[PBEsol] Y3GeTe2(100) (Immm), 4.2 Å thick film: theoretical bandgap = 0.00 eV
[PBEsol] LiYS2 (I41/amd), (001) surface, 11.0 Å film: theoretical bandgap = 1.62 eV
[LDA] FeCoSi, (010) film, around 7 Å in thickness: theoretical bandgap = 0.00 eV
[r2SCAN] In2Ga2Al3N7 (Cm): theoretical bandgap = 1.85 eV
[HSE12s] wurtzite ZnS (P6_3mc): theoretical bandgap = 3.63 eV [measured: band gap 3.91 eV (2H, 2 K, gap at Gamma)]
[GW (G0W0@r2SCAN)] KNaPdAs2 (Cmcm): theoretical bandgap = 0.95 eV
[HSE06] MgCd2S2Te(11-20) (P3m1), 10.6 Å thick film: theoretical bandgap = 2.12 eV
[PBEsol] VSi2O6 (C2/c): theoretical bandgap = 0.00 eV
[PBEsol] Sr2AuIn3(010) (Cm), 9.7 Å thick film: theoretical bandgap = 0.00 eV
[HSEsol] Mn2Ni4Zn3(100) (C2/m), 11.2 Å thick film: theoretical bandgap = 0.00 eV
[HISS+SOC] AuIn3, (100) film, approx. thickness 10 Å, Cu instead of the outermost In: theoretical bandgap = 0.00 eV
[HSE06] BaAuIn2Si(100) (I4mm), 4.6 Å thick film: theoretical bandgap = 0.00 eV